Simulation summary

Calculations on Hf2Se8TiZr (P2) with r²SCAN+D3(BJ) yield a V/N of 24 Å³ per atom.
With r²SCAN+rVV10, we obtain for Cr2O4Ti (C2/c) (remark: doubtful: it relaxed to a cell whose proportions differ from the given one's by over 8%) a largest local spin magnetic moment μ_spin of 3.116 Bohr magnetons.
With GGA-PBEsol, we obtain for a neutral vacant O site (3-fold site) in CaNi2O8P2 (R-3) (52-atom supercell, elemental reference states) a formation enthalpy of 3.6 eV.
With r²SCAN+D3(BJ)-ATM, we obtain for S substituting for O in Y3InO (P63/mmc) (1 in 6) an energy of substitution of 2.9 eV.
With r²SCAN, we obtain for a thin (110)-oriented layer of Ga2In3Mg4 (approximately 8 Å thick, indexed in the ordered unit cell, with Hg on the outermost In sites) an electron work function of 3.8 eV.
With GGA-PBEsol, we obtain for SbSn3Y2 (I41/amd) an electronic density of states near the Fermi level (within about 0.4 eV) of 0.386 states/eV per atom.
With HISS, we obtain for the (100) surface of CoNiRu (C2/m) (slab thickness = 10.5 Å) (remark: doubtful: it includes the strain energy of another functional's geometry) a γ_surf of 1.9 J/m2.
Calculations on neutral Cu on the Fe site in A-site-ordered perovskite Cu3Fe4LaO12 (40-atom supercell, elemental reference states) with GGA-PBEsol yield a formation enthalpy of 1.9 eV.
Calculations on Nb incorporated on the Al sublattice in Al2Ru (I4/mmm) (1 out of 18) with GGA-PBEsol (remark: doubtful) yield a total magnetic moment per cell of 0.448 Bohr magnetons and a largest local spin magnetic moment μ_spin of 0.104 Bohr magnetons.
With r²SCAN, we obtain for Se incorporated on the Cu sublattice (site 1 of 2) in luzonite AsCu3S4 (1 out of 12) a cell length a of 5.258 Å, a unit-cell edge length c of 10.90 Å, a mean distance between the dopant and its 4 nearest neighbours of 2.663 Å and a volume change per atom of 3.613 %.
Calculations on the (10-10) surface of Al3Co2PdZr3 (P-62m) (slab thickness = 18.0 Å) with HSE (remark: doubtful: it includes the strain energy of another functional's geometry) yield a γ_surf of 2.3 J/m2.
With HSE, we obtain for the (010) surface of SeSnTe (Pnma) (slab thickness = 6.0 Å) a theoretical band gap of 0.9 eV.
Calculations on the (11-20) surface of AlInPSb (P3m1) (slab thickness = 4.2 Å) with vdW-DF2 yield a CBM depth below vacuum of 3.6 eV.
Calculations on SSe2Sr3 (P-3m1) with r²SCAN+D3(BJ)-ATM yield a theoretical band gap of 2.7 eV.
Calculations on the (100) surface of Ru2Si2Sm (I4/mmm) (slab thickness = 4.2 Å) with r²SCAN yield an electronic density of states near the Fermi level (within about 0.2 eV) of 1.073 states/eV per atom, a spin polarisation of the electronic states near the Fermi level of 43.09 % and a largest local spin magnetic moment μ_spin of 5.636 Bohr magnetons.
Calculations on Pb substituting for Al in In3AlPAs3 (Pm) (1 in 4) with r²SCAN+rVV10+SOC (remark: doubtful: it includes the strain energy of another functional's geometry) yield an energy of substitution of 1.9 eV.
With r²SCAN, we obtain for Bi incorporated on the Se sublattice (next to 1 Sn and 2 Ta) in a sheet of SSe3SnTa (4.17% Bi doping) an electronic density of states near the Fermi level (within about 0.4 eV) of 0.253 states/eV per atom.
Calculations on Ge incorporated on the Ga sublattice (site 3 of 3) in a sheet of Ga3InSe4 (1 out of 12) with r²SCAN+rVV10 (remark: doubtful) yield an electron work function of 4.4 eV.
With GGA-PBEsol, we obtain for Ag2AlTe4Zn (I-4) an electronic density of states near the Fermi level (within about 0.4 eV) of 0.497 states/eV per atom.
With GGA-PBEsol, we obtain for the (110) surface of AgSr5Zn4 (P4/mmm) (slab thickness = 10.7 Å) an electron work function of 2.7 eV.
With HSE, we obtain for a neutral vacant Ca site in CaGeZn (P63/mmc) (24-site supercell) an electronic density of states near the Fermi level (within about 0.4 eV) of 0.336 states/eV per atom.
With r²SCAN+SOC, we obtain for the (010) surface of Ba2Br2CN2 (C2/m) (slab thickness = 4.6 Å) a CBM depth below vacuum of 1.5 eV.
Calculations on AgAlSSe (I212121) with GW (G0W0 from r²SCAN) yield a theoretical width of the largest electronic gap close to EF of 2.577 eV and a theoretical ε(lowest unoccupied) − ε(highest occupied) of 2.577 eV.
With r²SCAN, we obtain for a neutral vacant I site (site 1 of 2) in Br2I2Pt (P-1) (30-site supercell) a theoretical width of the largest electronic gap close to EF of 0.263 eV and a theoretical ε(lowest unoccupied) − ε(highest occupied) of 0.199 eV.